Simulation summary

DFT-PBEsol predicts that Lu2O2Te (space group P-3m1) (+0.5% biaxial strain in the (10-10) plane) has a volume of 17.5 Å^3/atom.
PET-MAD-S 1.6+D3(BJ) (machine-learned potential) gives CaCs2F2H2 (space group I4/mmm) (pressure: 1 GPa) a wavenumber of the lowest-lying optical phonon at the Brillouin zone centre (negative if imaginary) of 56.46 1/cm.
DFT (LDA) predicts that Ta4Al3 (space group P6/mmm) has an electronic density of states near the Fermi level (within about 0.2 eV) of 0.821 states/eV per atom.
DFT-HSE06 predicts that Ge3Sn (space group R3m) (+1% biaxial strain parallel to (0001)) has a computed E_g of 0.00 eV.
B3LYP gives AuLaO (space group P4/nmm) a computed lowest direct bandgap of 1.549 eV.
HISS predicts that CaMgTe2 (space group P4/mmm) has a B_0 of 45 GPa.
CHGNet 0.3.0 (machine-learned potential) predicts that ilmenite-type LiNbO3 (-2% biaxial strain parallel to (11-20)) has a total energy per atom referenced to zero strain of 2.959 meV per atom and a mean biaxial stress (tension positive) of -2.098 GPa.
DFT-r2SCAN gives Hf2KO6Sr (space group P4/mmm) a volume of 14.1 Å^3/atom.
LDA (VWN) gives Pd3Zn (space group Pm-3m) (+1.5% biaxial strain in (001), no Poisson relaxation) an electronic density of states near the Fermi level (within about 0.2 eV) of 1.090 states/eV per atom and an avg. Fermi velocity v_F of 3.422 10⁵ m/s.
DFT-r2SCAN gives Ag4Au2NbS8Ta (space group P-4m2) (remark: without LO-TO splitting) a top zone-centre optical mode of 394 1/cm.
DFT-HSE06 gives Be2Zn2Se3Te (space group R3m) a formation energy from the elements of -0.73 eV/atom.
DFT-PBEsol gives PdRu (space group P-3m1) a basal-plane ρ_e-ph at 300 K of 9.747 μΩ·cm, a 300 K lattice-scattering resistivity along c of 14.72 μΩ·cm, an electron-phonon coupling constant λ of 0.429 and a 300 K electron mean free path of 7.033 nm.
rVV10 gives InGaS2Se (space group Cmc21) (-2.25% uniaxial strain along [010]) a total energy per atom referenced to zero strain of 1.533 meV per atom and a uniaxial stress σ (positive in tension) of -0.929 GPa.
DFT-PBEsol predicts that SrMgZn2Ge2 (space group P-3m1) (-0.8% biaxial strain in the (0001) plane) (remark: without LO-TO splitting) has a top zone-centre optical mode of 231 1/cm.
DFT-HSE06 gives Cs2F5Ni (space group P4/mmm) ([001] axis strained by -3.6%, remaining dimensions unchanged) a computed E_g of 3.58 eV.
DFT-PBEsol gives BeCdGe2P4 (space group I-4) an electron effective mass of 0.25 m₀.